When the C_{Si}–Sb_{Si} pair in silicon (Si) (charge 0, spin 1/2, about C3v symmetry, nucleus: Si with 1 C at 1.94 Å and 3 Si at 2.36 to 2.41 Å, 1.94 Å from the atom with the most spin, mean of 3 alike) is calculated with r²SCAN on HSE06 geometries, the net spin on the atom (in its Voronoi cell) is 0.011 electrons. When V_{Y} in cubic yttrium oxide [Ia-3, no. 206] (charge +1, spin 1, on the Y site with 6 O at a mean 2.28 Å, about C1 symmetry, nucleus: Y with 6 O at 2.17 to 2.40 Å, 2.4 Å from the atom with the most spin) is calculated with HSE06 (remark: the state is in doubt), the net spin on the atom (in its Voronoi cell) is -0.004 electrons, the net s spin on the atom (in its PAW sphere) is -0.001 electrons, the net p spin on the atom (in its PAW sphere) is -0.001 electrons, the net d spin on the atom (in its PAW sphere) is -0.006 electrons and the net f spin on the atom (in its PAW sphere) is 0.001 electrons.